First-principles data

Q: What does DFT (PBEsol) give for iridium in Fm-3m, #225 (in shear on (110) along [1-10], other stresses relaxed) (remark: past the first instability in r2SCAN)?
A: The true shear stress τ at γ = 14% is 24.7 GPa, the true shear stress τ at γ = 17.5% is 28.9 GPa, the true shear stress τ at γ = 21% is 31.7 GPa, the true shear stress τ at γ = 24.5% is 33.0 GPa, the true shear stress τ at γ = 26.3% is 33.1 GPa and the true shear stress τ at γ = 28% is 33.0 GPa.

Task: estimate the r2SCAN meta-GGA result for ordered P-for-N substitution (1 per 8 N sites) in aluminum nitride in P63mc, #186 (wurtzite structure, neutral Al8N7P cell of symmetry P3m1, in shear on (10-10) along [-12-10], other stresses relaxed).
Answer: true shear stress τ at γ = 1.4% 1.54 GPa, true shear stress τ at γ = 3.5% 3.81 GPa, true shear stress τ at γ = 7% 7.37 GPa, true shear stress τ at γ = 10.5% 10.5 GPa, true shear stress τ at γ = 14% 12.8 GPa and true shear stress τ at γ = 17.5% 13.9 GPa

Task: estimate the RPBE result for MgO in Fm-3m (in shear on (111) along [1-10], other stresses relaxed).
Answer: true shear stress τ at γ = 1.4% 1.30 GPa, true shear stress τ at γ = 3.5% 3.22 GPa, true shear stress τ at γ = 7% 6.24 GPa, true shear stress τ at γ = 10.5% 8.87 GPa and true shear stress τ at γ = 14% 11.0 GPa

Task: estimate the RPBE result for cobalt disilicide in Fm-3m, #225 (fluorite-type structure, under a constant hydrostatic pressure of 4 GPa, in shear on (001) along [110], other stresses relaxed, stress and strain counted from the hydrostatic state) (remark: past the first instability in r2SCAN).
Answer: true shear stress τ at γ = 21% 14.4 GPa, true shear stress τ at γ = 24.5% 17.9 GPa, true shear stress τ at γ = 28% 21.0 GPa, true shear stress τ at γ = 31.5% 23.2 GPa, true shear stress τ at γ = 35% 24.1 GPa and true shear stress τ at γ = 38.5% 23.8 GPa

Task: estimate the RPBE result for SrTiO3 in Pm-3m (cubic perovskite structure, in shear on (001) along [100], other stresses relaxed) (remark: in r2SCAN the structure is unstable, or nearly so, even before it's strained).
Answer: true shear stress τ at γ = 21% 22.1 GPa, true shear stress τ at γ = 24.5% 24.7 GPa, true shear stress τ at γ = 28% 26.1 GPa, true shear stress τ at γ = 29.5% 26.2 GPa, true shear stress τ at γ = 31.5% 26.0 GPa and true shear stress τ at γ = 35% 24.7 GPa

Task: estimate the r2SCAN meta-GGA result for ruthenium aluminide in Pm-3m, #221 (in shear on (110) along [001], other stresses relaxed) (remark: run without spin, though a magnetic state lies lower at the highest stress).
Answer: true shear stress τ at γ = 1.4% 1.87 GPa, true shear stress τ at γ = 3.5% 4.65 GPa, true shear stress τ at γ = 7% 9.02 GPa, true shear stress τ at γ = 10.5% 12.8 GPa, true shear stress τ at γ = 14% 15.7 GPa and true shear stress τ at γ = 17.5% 17.7 GPa

Q: What does RPBE give for boron arsenide in F-43m, #216 (in shear on (111) along [11-2], other stresses relaxed)?
A: The true shear stress τ at γ = 21% is 15.6 GPa, the true shear stress τ at γ = 24.5% is 16.5 GPa, the true shear stress τ at γ = 28% is 17.3 GPa, the true shear stress τ at γ = 31.5% is 17.7 GPa, the true shear stress τ at γ = 35% is 18.1 GPa and the true shear stress τ at γ = 38.5% is 18.1 GPa.

Q: What does DFT (PBEsol) give for ordered B-for-Si substitution (1 per 8 Si sites) in silicon in Fd-3m, #227 (neutral Si7B cell of symmetry P-43m, in shear on (111) along [11-2], other stresses relaxed)?
A: The true shear stress τ at γ = 21% is 6.64 GPa, the true shear stress τ at γ = 24.5% is 6.83 GPa, the true shear stress τ at γ = 28% is 7.10 GPa, the true shear stress τ at γ = 30.3% is 7.22 GPa, the true shear stress τ at γ = 31.5% is 7.22 GPa and the true shear stress τ at γ = 33.2% is 7.00 GPa.